DFT results

Q: What does RS-DDH give for neutral Cd_Zn (site 3 of 3) in MgCdZn₃O₅ [Cm] (supercell of 30 atoms)?
A: The calculated widest gap near the Fermi level is 2.418 eV and the calculated gap between filled and empty levels is 2.418 eV.